Formula & Space group & Method & Result \\
\hline
BaPbAlTaO6 & F-43m & MACE-MPA-0 (machine-learned potential) & VRH shear modulus G 87.65 GPa; Young's modulus (Voigt–Reuss–Hill average) 223.0 GPa; maximum zone-centre phonon frequency ω_max of the modelled cell 749.2 cm⁻¹; enthalpy of mixing ΔH_mix from the Fm-3m end members Ba2AlTaO6 and Pb2AlTaO6 -6.481 meV per atom; Hill-averaged Poisson ratio 0.272; aggregate compressional wave velocity VP 5.770 km/s \\
L10 NiPt & - & MEAM (force field) & VRH shear modulus G 84.62 GPa; Young's modulus (Voigt–Reuss–Hill average) 226.3 GPa \\